Simulation summary

We ran r2SCAN meta-GGA on Au in dilute solid solution in cubic FeCo (space group Fd-3m, no. 227) and found that its dilute heat of solution of Au is 0.98 eV, its solution energy of Au referenced to its chemical potential at saturation is 0.98 eV and its misfit volume of Au is 7.3 Å^3.

When Au in dilute solid solution in hexagonal Ti4AlC3 (space group P6_3/mmc, no. 194) is calculated with r2SCAN meta-GGA, the dilute heat of solution of Au is -0.12 eV, the solution energy of Au referenced to its chemical potential at saturation is 0.56 eV and the misfit volume of Au is 0.4 Å^3.

When Au in dilute solid solution in tetragonal Nb3B2 (space group P4/mbm, no. 127) is calculated with r2SCAN meta-GGA, the dilute heat of solution of Au is 1.33 eV, the solution energy of Au referenced to its chemical potential at saturation is 1.57 eV and the misfit volume of Au is -0.3 Å^3.

When Au in dilute solid solution in trigonal Zr2TiC3 (space group P-3m1, no. 164) is calculated with r2SCAN meta-GGA, the dilute heat of solution of Au is 1.74 eV, the solution energy of Au referenced to its chemical potential at saturation is 2.16 eV and the misfit volume of Au is 17.0 Å^3.

We ran r2SCAN meta-GGA on Au in dilute solid solution in tetragonal MoSi (space group P4/nmm, no. 129) and found that its dilute heat of solution of Au is 1.80 eV, its solution energy of Au referenced to its chemical potential at saturation is 1.80 eV and its misfit volume of Au is 3.0 Å^3.

When Au in dilute solid solution in monoclinic HfTa5C6 (space group C2/m, no. 12) is calculated with r2SCAN meta-GGA, the dilute heat of solution of Au is 4.78 eV, the solution energy of Au referenced to its chemical potential at saturation is 4.84 eV and the misfit volume of Au is 16.4 Å^3.

When a dilute Au solute in V2B3 (space group Cmcm) is calculated with r2SCAN meta-GGA, the dilute heat of solution of Au is 3.46 eV, the solution energy of Au referenced to its chemical potential at saturation is 3.46 eV and the misfit volume of Au is 5.9 Å^3.

We ran r2SCAN meta-GGA on a dilute Au solute in AlB2-type TiB2 (space group P6/mmm) and found that its dilute heat of solution of Au is 4.48 eV, its solution energy of Au referenced to its chemical potential at saturation is 4.48 eV and its misfit volume of Au is 5.9 Å^3.